At the a mean-field microkinetic model on rev-vdW-DF2 (worse than guessing on published processes) level, thermal ALD of Ru on the Ru(101̄5) surface from cyclopentadienyl ethyl(dicarbonyl)ruthenium and O₃ (doses: 10 Pa for 2 s then 100 Pa for 10 s, with 5 s purges) (remark: this model missed its lab check; every site acts as a step edge in the model; the precursor already loosens a ligand as it lands; the model has no sink for the precursor's carbon, so any that stays limits growth; saturation is unsure, as dense layers rebuild the surface; no growth of Ru, with solid RuO2 favoured; that may be false, as this functional puts deposition too far uphill) shows a net Ru loading per cycle at T = 100 °C of 0.00 atoms/nm².

At the a mean-field microkinetic model on optB88-vdW//rev-vdW-DF2 (worse than guessing on published processes) level, thermal ALD growth of RuSi by alternating exposure of Ru/Si-terminated CsCl-type RuSi(110) to RuF₅ and then SiH₃CH₃ (doses: 10 Pa for 2 s then 100 Pa for 10 s, with 5 s purges) (remark: this model missed its lab check; some by-products' volatility is assumed; saturation is unsure, as dense layers rebuild the surface; no growth of RuSi, with solid C favoured; that may be false, as this functional puts deposition too far uphill; not yet steady) shows a net Ru loading per cycle at T = 200 °C of 0.00 atoms/nm² and a net Si loading per cycle at T = 200 °C of 0.019 atoms/nm².